Simulation summary

r2SCAN+rVV10 gives the reaction In(hfac)* + 2 F* → In vacancy + InF2(hfac)(g) at a top In atom (originally bonded to 6 F) on InF3(01-12) surface (simulation cell with a 1.17 nm² cross-section parallel to the surface) (remark: not checked against measurements) a ΔE_des of the etch product of 4.67 eV.
ωB97M-V/C-PCM//B3LYP-D4 gives Si nitride Si-N bond cleavage by HF2⁻ (Si(OH)2F-NHSiH3 cluster, aqueous phase) (3 additional explicit water molecules, 1 M etchant, associative mechanism) (remark: this method missed its lab check; ωB97M-V's Si-N barriers are far below those from measured etch rates) an effective activation Gibbs energy at 25 °C (maximum rise above the lowest preceding minimum, reactants included) of 37.3 kJ/mol and a log10(k_Eyring/s⁻¹) per bond at 25 °C with 1 mol/L etchant of 6.3.